Computed values

According to DFT-PBEsol, O3-CrKS2 has a modulus of rigidity (Hill average) of 37.41 GPa, a Young's modulus E in the Hill approximation of 93.41 GPa, a C11 of 123.1 GPa, a C12 of 33.37 GPa, a C13 of 35.46 GPa and a C33 of 103.5 GPa.
At the vdW-DF-cx level, Mg2Pb (Fm-3m) shows a modulus of rigidity (Hill average) of 25.73 GPa, a Young's modulus E in the Hill approximation of 64.01 GPa, a C11 of 70.48 GPa, a C12 of 27.18 GPa, a C44 of 28.88 GPa and a Poisson's ratio (Voigt–Reuss–Hill average) of 0.244. When it is measured, the shear modulus is 28.3 GPa, the Young's modulus is 68.2 GPa, the C11 is 71.7 GPa, the C12 is 22.1 GPa, the C44 is 30.9 GPa and the Poisson's ratio is 0.21.
According to MACE-MPA-0 (machine-learned potential), Cr2SeTe (Amm2, No. 38) has a modulus of rigidity (Hill average) of 20.29 GPa and a Young's modulus E in the Hill approximation of 53.88 GPa.
At the PET-OMat-S (machine-learned potential) level, In4PAsSb2 (Pm, No. 6) shows a modulus of rigidity (Hill average) of 23.26 GPa, a Young's modulus E in the Hill approximation of 59.24 GPa, a Poisson's ratio (Voigt–Reuss–Hill average) of 0.274, an estimated Vickers hardness (empirical correlation) of 3.512 GPa, a longitudinal acoustic velocity (polycrystalline average) of 3.773 km s⁻¹ and a polycrystalline shear wave velocity of 2.107 km s⁻¹.
According to PET-OMat-S (machine-learned potential), hcp Co (P6_3/mmc, No. 194) has a modulus of rigidity (Hill average) of 93.19 GPa, a Young's modulus E in the Hill approximation of 231.8 GPa, a C11 of 285.4 GPa, a C12 of 100.9 GPa, a C13 of 65.54 GPa and a C33 of 320.6 GPa. In experiments on it, the shear modulus is 80 GPa (298 K), the Young's modulus is 211 GPa (in tension), the C11 is 307 GPa (hcp, 298 K), the C12 is 165 GPa (hcp), the C13 is 102.7 GPa and the C33 is 358.1 GPa (hcp, single crystal, 298 K).
At the DFT-PBEsol level, Zr2SrBaO6 (Pmm2, No. 25) shows a modulus of rigidity (Hill average) of 84.15 GPa, a Young's modulus E in the Hill approximation of 213.8 GPa, a Poisson's ratio (Voigt–Reuss–Hill average) of 0.270, a longitudinal acoustic velocity (polycrystalline average) of 6.796 km s⁻¹ and a polycrystalline shear wave velocity of 3.813 km s⁻¹.
At the PET-OMAD-S (machine-learned potential) level, MoW2Si6 (C222, No. 21) shows a modulus of rigidity (Hill average) of 135.3 GPa, a Young's modulus E in the Hill approximation of 334.3 GPa, a Poisson's ratio (Voigt–Reuss–Hill average) of 0.235, a longitudinal acoustic velocity (polycrystalline average) of 6.673 km s⁻¹, a polycrystalline shear wave velocity of 3.925 km s⁻¹ and an elastic Debye temperature θD of 546.9 K.
According to PET-OMat-S (machine-learned potential), ZnAl6SiN8 (Pm) has a modulus of rigidity (Hill average) of 119.9 GPa and a Young's modulus E in the Hill approximation of 296.9 GPa.